DFT (r2SCAN) run on Be4SeS3 (Amm2) finished: enthalpy of formation = -1.10 eV atom⁻¹